CdLa2N (space group Cmcm) by r2SCAN -> G-modulus 29 GPa, modulus of elasticity in tension 76 GPa
Co3Fe2Mn (space group P-3m1) by r2SCAN -> G-modulus 127 GPa, modulus of elasticity in tension 316 GPa
NbZr4C4 (space group I4/m) by r2SCAN -> G-modulus 129 GPa, modulus of elasticity in tension 318 GPa
V4Co2N (space group Fd-3m) by r2SCAN -> G-modulus 124 GPa, modulus of elasticity in tension 317 GPa
inverse trirutile Mn2TeO6 (space group P21/c) by r2SCAN -> G-modulus 73 GPa, modulus of elasticity in tension 194 GPa
In3Pd2K (space group P6/mmm) by r2SCAN+rVV10 -> G-modulus 16 GPa, modulus of elasticity in tension 44 GPa
Sn2RuTm2 (space group C2/m) by r2SCAN+rVV10 -> G-modulus 41 GPa, modulus of elasticity in tension 108 GPa
Mg2CaSb2 (space group P-3m1) by r2SCAN -> G-modulus 30 GPa, modulus of elasticity in tension 72 GPa
In4NiCa (space group Cmcm) by r2SCAN+rVV10 -> G-modulus 35 GPa, modulus of elasticity in tension 89 GPa
Ti3Sc4O12 (space group P-1) by r2SCAN -> G-modulus 96 GPa, modulus of elasticity in tension 250 GPa
alpha-CuI2O6 by r2SCAN+U -> G-modulus 21 GPa, modulus of elasticity in tension 52 GPa
CuMn2O6 (space group P-31m) by r2SCAN -> G-modulus 80 GPa, modulus of elasticity in tension 209 GPa
ordered HgSe0.75S0.25 (space group R3m) by r2SCAN -> G-modulus 14 GPa, modulus of elasticity in tension 38 GPa
Mo2FeTlO8 (space group P-3) by r2SCAN+U -> G-modulus 18 GPa, modulus of elasticity in tension 39 GPa
Ga3Pd2La (space group P6/mmm) by PBEsol -> G-modulus 52 GPa, modulus of elasticity in tension 136 GPa
MgZn4Se5 (space group P3m1) by r2SCAN+rVV10 -> G-modulus 25 GPa, modulus of elasticity in tension 67 GPa
La3As2Se (space group Immm) by r2SCAN+rVV10 -> G-modulus 43 GPa, modulus of elasticity in tension 109 GPa
Hf2Y2O5Se2 (space group I4/mmm) by r2SCAN -> G-modulus 57 GPa, modulus of elasticity in tension 148 GPa
spinel In2ZnO4 (space group Fd-3m) by r2SCAN -> G-modulus 64 GPa, modulus of elasticity in tension 170 GPa
V2MnTeO7 (space group P-1) by r2SCAN -> G-modulus 37 GPa, modulus of elasticity in tension 94 GPa
IrVO5 (space group Pnma) by r2SCAN+U -> G-modulus 50 GPa, modulus of elasticity in tension 128 GPa
Nb4SrO6 (space group P4/mmm) by r2SCAN -> G-modulus 119 GPa, modulus of elasticity in tension 299 GPa
IrBa2Li (space group R3m) by r2SCAN+rVV10 -> G-modulus 7 GPa, modulus of elasticity in tension 19 GPa
A15 IrV3 by r2SCAN -> G-modulus 135 GPa, modulus of elasticity in tension 344 GPa